DFT results

Within PBEsol, a neutral zinc self-interstitial in Cd5ZnS2Te4 (Pm, No. 6) (24-site supercell) (remark: doubtful) is found to have a calculated gap between filled and empty levels of 0.164 eV. A neutral Sn vacancy in Pd2CuSn (P4/mmm) (32-atom cell, from the pure elements) was studied in HSE06 (remark: doubtful: it includes the strain energy of another functional's geometry), where its formation energy equals 1.87 eV. The (100) surface of Zr6PdIn (I4/mmm) (4.4 Å film) was studied in PBEsol, where its density of states within about 0.2 eV of the Fermi level equals 1.212 states/eV per atom. Within r²SCAN, the (0 0 1) surface plane of Rh2Zn (I4/mmm, No. 139) (film thickness 21.9 Å) is found to have a mean distance to the nearest neighbour of 2.636 Å, a distance between the film's outermost nuclei of 19.97 Å and a shortest distance between two atoms of 2.599 Å. Within PET-OMAD-S (machine-learned potential), Y6Pb3GeSi4 (P1, No. 1) is found to have a volume of 23.1 Å³/atom. Within HSE06, aluminum replacing gallium (site 1 of 3) in InGa5P6 (Pmm2, No. 25) (dopant: Al, 10%) is found to have a calculated widest gap near the Fermi level of 2.151 eV and a calculated gap between filled and empty levels of 2.151 eV. The (1 0 0) surface plane of YFe4Si2 (P4_2/mnm, No. 136) (film thickness 10.5 Å) was studied in PBEsol, where its surface energy equals 2.39 J/m2. Within TM, the (1 0 0) surface plane of MgHg2Te3 (Cmc2_1, No. 36) (film thickness 20.6 Å) is found to have a calculated band gap of 1.01 eV. Within r2SCAN+rVV10, a neutral lanthanum self-interstitial in La2MoO6 (P2_1/c, No. 14) (36-site supercell) is found to have a net spin moment of the cell of 1 μB and a largest spin moment on one atom of 0.525 μB. Ag12SnSb3 (Fmm2, No. 42) was studied in PBEsol, where its formation energy equals 0.00 eV/atom. A neutral As vacancy in La2AsTe (R-3m) (28-atom cell, from the pure elements) was studied in r²SCAN, where its formation energy equals 4.59 eV. Within LDA, indium replacing silicon in monoclinic Cu2SiS3 (Cc, No. 9) (1/6 substitution) (remark: doubtful: it includes the strain energy of another functional's geometry) is found to have a substitution energy of 0.69 eV. Within LDA, hydrogen replacing oxygen in alpha-cristobalite germanium dioxide (1/16 substitution) is found to have a net spin moment of the cell of 1 μB and a largest spin moment on one atom of 0.427 μB. Within r2SCAN+rVV10, the (1 0 1) surface plane of VWGe4 (P4/mmm, No. 123) (film thickness 9.1 Å) (remark: doubtful: it includes the strain energy of another functional's geometry) is found to have a surface energy of 1.91 J/m2. Lead replacing gallium in GaSn2Sb (I-42d, No. 122) (1/8 substitution) was studied in r2SCAN+rVV10, where its substitution energy equals 0.85 eV. TaCo6Si6 (P6/mmm, No. 191) was studied in r²SCAN, where its formation energy equals -0.41 eV/atom. Within r²SCAN, the (10-10) surface plane of MAX-phase Mo2GaC (film thickness 7.9 Å) is found to have a work function of 4.29 eV. Within r²SCAN, the (100) surface of NbRh5 (Cmmm) (7.7 Å film) is found to have a work function of 4.74 eV. Nb substituting for Co (6-fold site) in Hf4Co7Ge6 (Im-3m) (1 in 14) was studied in MS0 (remark: doubtful: it includes the strain energy of another functional's geometry), where its substitution energy equals 0.58 eV. Hf4CoBi2 (I4/mcm) was studied in PET-OMat-S (machine-learned potential), where its bulk modulus equals 78 GPa. Within optB88-vdW, the (0 0 1) surface plane of Ti2NbPd8 (C2/m, No. 12) (film thickness 6.0 Å) (remark: doubtful: it includes the strain energy of another functional's geometry) is found to have a surface energy of 2.00 J/m2. Rhodium replacing silicon in ε-FeSi-type nickel monosilicide (1/16 substitution) was studied in r²SCAN, where its substitution energy equals -1.99 eV. Within r²SCAN, the neutral tin vacancy in Hf2Fe3Sn (P6_3/mmc, No. 194) (36-site supercell) is found to have a density of states within about 0.4 eV of the Fermi level of 0.654 states/eV per atom, a spin polarisation near the Fermi level of -23.44 %, a net spin moment of the cell of 29.62 μB and a largest spin moment on one atom of 2.509 μB. BaHCl2 (P2/m, No. 10) was studied in GW (G0W0 from HSE06), where its calculated band gap equals 8.33 eV. Within HISS, the (1 1 0) surface plane of Sr2CaBN3 (P4/mmm, No. 123) (film thickness 7.8 Å) is found to have a calculated band gap of 2.06 eV. Within r²SCAN, aluminum replacing germanium in Ge2SiN4 (I-42d, No. 122) (dopant: Al, 25%) is found to have a lattice constant a of 6.741 Å, a lattice constant c of 6.608 Å, a mean distance from the doped site to its 4 nearest neighbours of 1.854 Å and a change in volume per atom of 0.362 %. Within LDA, the (11-20) surface plane of Ti4GaAlN2 (P-6m2, No. 187) (film thickness 5.9 Å) (remark: doubtful: it includes the strain energy of another functional's geometry) is found to have a surface energy of 2.65 J/m2. Within HSE06, TiAlPt10P2 (I4/mmm, No. 139) is found to have a calculated band gap of 0.00 eV. The (11-20) surface of Fe2Co (P-6m2) (3.6 Å film) was studied in PBEsol (remark: doubtful: the cells may differ in a second way, such as a distortion that only some of them made, so their differences needn't come from the stated change), where its net magnetic moment equals 2.41 μB/atom. Within PBEsol, Hf2Nb2CN3 (P2/m, No. 10) is found to have a volume of 11.1 Å³/atom. Within WC, Zr substituting for Tl in PbTl2OsO6 (R-3) (1 in 6) (remark: doubtful: it includes the strain energy of another functional's geometry) is found to have a substitution energy of -6.67 eV. A neutral Ti-on-Mo antisite in TiMoAlN (P-3m1) (32-atom cell, from the pure elements) was studied in SevenNet-l3i5 (machine-learned potential), where its formation energy equals -2.14 eV.